Calculated properties

PdAg4Sn in C2/m, (010) surface, 8.5 Å film
functional: hybrid DFT (HSE06)
DOS within ~0.2 eV of EF: 0.244 states/eV per atom

(1 1 0) Hf4FeSi surface in P4/mcc, No. 124, film 9.0 angstroms in thickness
functional: DFT (r2SCAN)
DOS within ~0.2 eV of EF: 0.918 states/eV per atom